Compound; Space group; Case; Theory; Directionally averaged hole effective mass (harmonic mean) [m_0]
H6SeSBr2; R3m, #160; under biaxial strain of +1% in the (0001) plane, other dimensions fixed; LDA; 0.843